{"compound": "Au2S", "space_group": "Pn-3m, No. 224", "method": "G0W0 with spin-orbit coupling", "calculated band gap [eV]": 2.88}
{"compound": "LaPd2Zn2", "space_group": "I4/mmm", "method": "r2SCAN", "surface energy of the lowest termination of the easiest face [J/m²]": 1.01}
{"compound": "Sc6Mg2O", "space_group": "Fm-3m, No. 225", "method": "r2SCAN+rVV10", "elongation of the equilibrium shape": 1, "flatness of the equilibrium shape": 1, "mean surface energy of the equilibrium shape [J/m²]": 1.261, "formation energy of a 5 nm particle [eV per atom]": -0.496, "sphericity of the equilibrium shape": 0.94}
{"compound": "AgCd2ScSe2S2", "space_group": "Cm, No. 8", "method": "r2SCAN+rVV10", "shear modulus [GPa]": 6, "Young's modulus [GPa]": 17}
{"compound": "FeGa8Sn7F40", "space_group": "C2, No. 5", "method": "r2SCAN", "calculated band gap [eV]": 1.71}
{"compound": "Ba3IrO5", "space_group": "Immm, No. 71", "method": "r2SCAN", "density [g/cm³]": 7.58, "energy above competing phases [meV/atom]": 18, "cohesive energy [eV/atom]": 5.32}
{"compound": "(1 1 2) HfNb2Mo surface", "space_group": "Immm, No. 71", "method": "the study of adsorption in HSE06 (starting from r2SCAN's structures)", "adsorption energy of H by HSE06 [eV]": -1.13, "adsorption energy of N by HSE06 [eV]": -2.95, "adsorption energy of H less that of N by HSE06 [eV]": 1.82}
{"compound": "NaAg3TiSe4", "space_group": "P-43m, No. 215", "method": "HSE06", "calculated band gap [eV]": 2.23}